Calculated properties

crystal, symmetry, case, theory, remark, result
HfCp(NMe2)3 adsorbed on bare β-Si3N4(0001), -, "coverage 0.67 per nm², intact", RPBE-D3//r2SCAN+rVV10, "not checked against measurements; partly dissociated, with a bond stretched by over 18%; the surface is metastable, as it has a lower form; at best metastable, as a reacted form is lower in r2SCAN+rVV10", "E_slab+ads − E_slab − E_ads,free -4.98 eV"
gas-phase dissociative ionization e⁻ + Hf(NMe2)3(NSi2H6) → Hf(NMe2)3⁺ + NSi2H6 + 2 e⁻, -, -, B2GP-PLYP-D3(BJ)//ωB97X-D3(BJ), not checked against measurements, thermochemical threshold at 0 K 10.51 eV
amorphous InGaZnO4, -, "O atom (bonded to 2 In and 1 Zn; 3.84 Å from the defect) at an O vacancy holding one H (charge -1; as H on metal; the missing O was bonded to 2 In and 1 Zn; nearest metals In at 1.8 Å, In at 1.9 Å, Zn at 2.2 Å, Ga at 2.8 Å and Ga at 3.0 Å)", DFT (r2SCAN), "such values missed their lab check; a learned potential made the glass; the structure isn't a minimum in HSE06; it may ionize in a larger cell; metals trap two of the electrons, and in HSE06 such forms are almost never as stable as charge +1", oxygen-17 quadrupolar coupling C_Q 4.80 MHz; quadrupolar asymmetry parameter ηQ 0.63
ceria (CeO2), Fm-3m, Gd on Ce's site, DD-RSH-CAM, a further charge may be stable; this method missed its lab check, q_max (stable charge states) 3 e; lowest charge state that is stable -1 e
diamond (carbon), -, "Se_C defect, net charge +1, 1 unpaired e⁻, 1E20 defects/cc, free-carrier scattering omitted", PBEsol (partly with r2SCAN force constants) + T-matrix and Boltzmann transport, "the same calculation in r2SCAN missed its lab check on dopants that give free carriers; leaves out scattering by the defect's spin or reorientation; from a small supercell, whose images affect the defect strongly", average phonon-defect scattering rate at 4 THz due to force-constant changes only 18 ns⁻¹; average phonon-defect scattering rate at 6 THz due to force-constant changes only 530 ns⁻¹; average phonon-defect scattering rate at 8 THz due to force-constant changes only 120 ns⁻¹; average phonon-defect scattering rate at 12 THz due to force-constant changes only 130 ns⁻¹; average phonon-defect scattering rate at 16 THz due to force-constant changes only 130 ns⁻¹; average phonon-defect scattering rate at 24 THz due to force-constant changes only 87 ns⁻¹
Nb diffusion along the Σ7 (321)[-111] symmetric tilt grain boundary in bcc Mo, -, -, DFT (r2SCAN), this method missed its lab check; may depend on the cell's width, "activation energy difference relative to bulk diffusion, along the easiest direction -1.31 eV; effective boundary activation energy with segregation, Qgb + E_seg, minus the bulk activation energy (lowest-Q direction) -1.58 eV"
amorphous InGaZnO_x (In/Ga/Zn molar ratio 4/1/1), -, "In atom (neighbours O at 2.04, 2.09, 2.12, 2.16 and 2.37 Å; nearest metal In at 2.98 Å; 2.83 Å from the defect) at an O vacancy holding one H (charge 0; as H on metal; the missing O was bonded to 3 In; nearest metals In at 1.9 Å, In at 2.3 Å, In at 2.8 Å, In at 3.1 Å and Ga at 3.1 Å)", DFT (r2SCAN), a learned potential made the glass; the structure isn't a minimum in HSE06; this form is never the stable one in HSE06, s-orbital spin population in the atom's PAW sphere 0.004 electrons; p component of the local spin magnetization in the PAW sphere 0.003 electrons; d-projected spin population within the atomic PAW sphere 0.001 electrons
the reaction CO2* → CO* + O* on Si-terminated tetragonal MoSi2(112) precovered with 12.1 O per nm², -, 1.24 nm² cell, harmonic transition-state theory on RPBE//rev-vdW-DF2, "the surface itself rearranges; the layer rearranges into a higher form than its reference, and a lower one may exist; the layer has a lower arrangement that the search missed; the barrier may be too high, as the path starts above the reactants' lowest state; may include a further rebuilding of the surface; the reactant is unbound in this method, so this means little", log10 of the forward rate constant in s⁻¹ at 200 °C 6.6; log10 of the forward rate constant in s⁻¹ at 300 °C 8.2; log10 of the forward rate constant in s⁻¹ at 400 °C 9.4
aqueous H2O2/F⁻ oxidation of the Si-Ge bond in a Si(OH)3-GeH3 cluster representing SiGe, -, "multi-step oxidation pathway, 3 extra explicit waters, 1 mol L⁻¹ pre-associated etchant", ωB97M-V/C-PCM//B3LYP-D4, this method missed its lab check; the change with temperature is unreliable; ωB97M-V's barriers for Ge and SiGe are far above those from measured etch rates, log10 of the Eyring rate constant per bond (s⁻¹) at 80 °C and 1 M preassociated etchant 5.6
gas-phase oxidative addition Ir(hfac)(CO) + CH4 → IrH(hfac)(CH3)(CO), -, hfac: hexafluoroacetylacetonate, ωB97X-D3(BJ), -, carbon–hydrogen distance across the broken bond in the product 2.55 Å; Mayer bond index for the cleaved C-H bond in the product 0.03; length of the newly formed Ir–C bond in the product 2.05 Å; Mayer bond order (MBO) of the newly formed Ir–C bond in the product 1.01; length of the newly formed Ir–H bond in the product 1.53 Å; Mayer bond order (MBO) of the newly formed Ir–H bond in the product 0.97
gaseous InH3(PH3), -, name: trihydrido(phosphine)indium, binary-encounter-Bethe (BEB) theory on G0W0 levels//ωB97X-D3(BJ), not checked against measurements, total electron ionization cross section at 70 eV 10.8 Å²; total electron ionization cross section at 100 eV 10.2 Å²; total electron ionization cross section at 200 eV 7.99 Å²; total electron ionization cross section at 500 eV 4.71 Å²; total electron ionization cross section at 1000 eV 2.88 Å²
Al1 Sc1, Pm-3m, "freestanding nanowire (growth direction [100], diameter 0.6 nm), wire stoichiometry Al3Sc2, 5 atoms in the 1D unit cell", DFT (r2SCAN), "this method missed its lab check on elements' work functions; magnetic here, unlike the bulk, perhaps spuriously", WF 3.68 eV
amorphous ternary oxide containing indium and gallium in a mole ratio of 2 to 1, -, "In atom (with a share of the trapped electrons; neighbours O at 2.15, 2.16, 2.21, 2.29 and 2.50 Å; nearest metal In at 3.01 Å; 2.0 Å from the defect) at an O vacancy (charge 0; the missing O was bonded to 3 In and 1 Ga; nearest metals In at 2.0 Å, In at 2.1 Å, In at 2.1 Å, Ga at 2.3 Å and Ga at 4.0 Å)", LAK on r2SCAN geometries, "such values missed their lab check, which had only other elements; a learned potential made the glass; it may ionize in a larger cell", QCC C_Q for In-115 -172 MHz; quadrupolar asymmetry parameter ηQ 0.42
alpha-aluminum(III) oxide, R-3c, "C_O–Hf_Al, charge 0, spin 1/2, about C1 symmetry, nucleus: O with 4 Al at 1.87 to 1.94 Å, 2.83 Å from the atom with the most spin", DD-PBE0 on HSE06 geometries, "the sign means little, as η is near 1", e²qQ/h for ¹⁷O 2.17 MHz
interstitial O hopping along the (011) twin boundary in MnP-type NiSi, -, -, DFT (r2SCAN), not checked against measurements; some host atoms leave their sites in the lowest form, "migration activation energy Ea,m parallel to [100] 1.13 eV; migration activation energy Ea,m parallel to [01-1] 1.13 eV; lowest activation energy for migration along the boundary minus that in the bulk 0.57 eV; migration barrier in the easiest direction minus the bulk's, plus the segregation energy 0.09 eV"
MgCl2(10-14), -, "reaction Mg(CH3COO)* + Cl* + CH3COOH(g) → Mg(CH3COO)2* + HCl(g) at a top Mg atom (originally bonded to 5 Cl), 1.56 nm² slab cell", ωB97M-V//r2SCAN+rVV10, not checked against measurements, energy of reaction for ligand uptake -0.21 eV
rutile TiO2, P42/mnm, "Pd on Ti's site, charge -1, spin 1/2, about D2h symmetry, nucleus: Ti with 6 O at 1.88 to 2.01 Å, 2.91 Å from the atom with the most spin, mean of 2 alike", r2SCAN on HSE06 geometries, hardly checked against measurements for such a metal; in a test radical the isotropic part was over 25% off the all-electron value, isotropic hyperfine parameter a for ⁴⁷Ti 0.55 MHz; ⁴⁷Ti anisotropic hyperfine coupling b (A∥ = a + 2b) 0.37 MHz
reaction Al(EtCp)(CH3)* → Al(CH3)* + (EtCp)* on Al-terminated NiAl(100), -, -, r2SCAN+rVV10//rev-vdW-DF2, "this method puts whole depositions too far uphill; an adsorbate's ring lies on the surface, and has nearly left its metal", ΔrE for separately adsorbed species -1.40 eV
SiO2 in the α-cristobalite phase with 4.9 F atoms per nm² on its (101) facet, -, "one impact of a neutral 50 eV Ar atom, incident along the surface normal, aim point 0.1 Å from the topmost Si, trajectory 0.72 Å from F (1.3 Å above the top) and 0.10 Å from Si (0.1 Å below the top), T = 0 K, depth measured down from the topmost host atom (negative above)", r2SCAN molecular dynamics, "one trajectory, not a mean", instantaneous slab kinetic energy (t = 0.8 fs) 0.00 eV; instantaneous slab kinetic energy (t = 5 fs) 0.00 eV; instantaneous slab kinetic energy (t = 9.2 fs) 0.03 eV; instantaneous slab kinetic energy (t = 13.5 fs) 1.68 eV; instantaneous slab kinetic energy (t = 16.1 fs) 7.68 eV; instantaneous slab kinetic energy (t = 19.2 fs) 18.45 eV
β-carborundum, -, "Co_Si defect, 3C polytype, charge -2, spin 3/2, about Td symmetry, nucleus: Si with 4 C at 1.82 to 1.90 Å, 3.07 Å from the atom with the most spin, mean of 12 alike", r2SCAN on HSE06 geometries, -, Voronoi spin population of the atom 0.017 electrons
As substituting for Si at the Σ3 (112)[1-10] symmetric tilt grain boundary in diamond-cubic Si, -, "substituting on the most compressed Si site, charge 0, one solute atom per 1.45 nm²", DFT (r2SCAN), "not checked against measurements; a carrier is delocalized, so it depends on the cell's size", "solute binding energy relative to a substitutional site in bulk Si, negative if bound -0.14 eV"
"In2O3(111) (bixbyite, clean surface)", -, "surface In atom (bonded to 5 O; 0.9 Å below the adsorbate-free surface's top heavy atom) beside intact adsorbed MoF6, 0.56 nm⁻² coverage", PBEsol ΔSCF on r2SCAN+rVV10 geometries, "its lab check passed, but had no case like this; partly dissociated, with a bond stretched by over 18%; at best metastable, as a reacted form is lower; a bond of the surface opens", XPS chemical shift of In 3d5/2 from the substrate component 0.09 eV
oxidative addition Ru(C6H6)(g) + HF(g) → RuH(C6H6)F(g), -, -, CCSD(T)//ωB97X-D3(BJ) (ωB97X-V for some structures), "the same calculation in ωB97M-V missed its lab check on activation energies; its basis overbinds saddles with such heavy atoms, so the barrier is probably too low", enthalpy barrier at 298 K with respect to the free reactants on the triplet potential energy surface 33.5 kJ mol⁻¹
m-hafnium(IV) oxide, -, "C_O defect, 4e site, 3 Hf + 1 O neighbors, mean distance 2.19 Å", DFT (r2SCAN), this charge state isn't settled, nearest-neighbor C-O distance (charge state +6) 1.28 Å; magnitude of the C displacement from its lattice site for defect charge +6 2.42 Å
otherwise clean InAs(110), -, "reaction CH3* → CH2* + H* (decomposition of an adsorbed fragment; the group's H moves to a surface As atom that is bonded to its site, and its C atom bonds to a surface In atom that is two bonds from its site) at two bonded surface atoms (In-CH3 and As-H), 1.57 nm² cell", r2SCAN+rVV10, -, d(H–As) at the TS (bond formed) 1.79 Å; d(C–In) at the TS (bond formed) 2.33 Å; transition-state interatomic distance of the C–H bond broken in the reaction 1.48 Å; minimum possible magnitude of the imaginary frequency at the saddle point 1466 1/cm
clean Ge(111)-2×2 with adatoms, -, "reaction SiH3Cl(g) → SiH2Cl* + H* (dissociative adsorption; SiH2Cl goes to the Ge rest atom and H to the Ge adatom) at an adatom and the nearest rest atom (bare Ge and bare Ge), 1.66 nm² cell", RPBE//r2SCAN+rVV10, r2SCAN+rVV10 missed its lab check on barriers, "forward reaction barrier from the adsorbed state 0.78 eV; saddle-point energy relative to the separated reactants 0.97 eV; activation energy for the back reaction 0.30 eV; ΔE‡_overall, largest rise from any state to a subsequent one 0.97 eV"
the aqueous cleavage of the Si-N bond of SiF3-NHSiH3 (a cluster model of silicon nitride) by NH3, -, "3 further explicit waters, etchant at 1 mol/L, associative path", ωB97M-V/C-PCM//B3LYP-D4, this method missed its lab check; ωB97M-V's Si-N barriers are far below those from measured etch rates, log10(k_Eyring/s⁻¹) per bond at 25 °C with 1 mol/L etchant 4.6
amorphous ternary oxide containing gallium and zinc in a mole ratio of 1 to 5, -, "Zn atom (bonded to 4 O; 3.96 Å from the defect) at interstitial H (charge -1; as H on metal; nearest metals Zn at 1.6 Å, Zn at 1.7 Å, Zn at 2.5 Å, Zn at 3.0 Å and Ga at 3.0 Å)", DFT (r2SCAN), such values missed their lab check; a learned potential made the glass; usually not the lowest form at this charge; includes a lasting rearrangement of the glass, ⁶⁷Zn quadrupolar coupling constant C_Q 36.9 MHz; quadrupolar asymmetry parameter ηQ 0.34
"La,P co-doped antipolar orthorhombic Pbca Hf0.5Zr0.5O2 with 9.38% La and 9.38% P on the cation sites", -, "0 GPa, Hf13Zr13La3P3O64 quasirandom supercell, single configuration", DFT (LDA), not checked against measurements, E − E_mono 21.1 meV per formula unit
MgAl2O4 spinel, Fd-3m, "Ce on Mg's site, with chemical potentials relative to the elements of 0 eV for Ce and 0 eV for Mg", r2SCAN with HSE06 band edges, not checked against measurements, charge-state +2 formation energy (EF at the VB maximum) -5.76 eV; charge-state +1 formation energy (EF at the VB maximum) -2.81 eV; charge-state 0 formation energy (EF at the VB maximum) 3.83 eV; ΔHf (EF = E_VBM + Eg/2) 0.78 eV
amorphous ternary oxide containing gallium and zinc in a mole ratio of 1 to 1, -, "Zn atom (bonded to 4 O; 3.87 Å from the defect) at interstitial H (charge -1; as a hydroxyl; nearest metals Zn at 2.3 Å, Zn at 2.4 Å, Ga at 2.6 Å, Zn at 2.9 Å and Ga at 2.9 Å)", DFT (r2SCAN), "not checked against measurements; a learned potential made the glass; metals trap two of the electrons; includes a lasting rearrangement of the glass; without the cell's charged background, about 0.2 eV higher per unit of positive charge; with the core hole its sign may differ", initial-state contribution to the Zn 1s binding energy shift from the average over Zn atoms in the defect-free film -0.49 eV; initial-state ΔBE(Zn 1s) vs. the same atom without the defect -0.17 eV
gaseous MoCl4(NEt2), -, name: tetrachloro(diethylamido)molybdenum, binary-encounter-Bethe (BEB) theory on G0W0 levels//ωB97X-D3(BJ), not checked against measurements, total electron ionization cross section at 70 eV 33.0 Å²; total electron ionization cross section at 100 eV 31.7 Å²; total electron ionization cross section at 200 eV 24.8 Å²; total electron ionization cross section at 500 eV 14.3 Å²; total electron ionization cross section at 1000 eV 8.62 Å²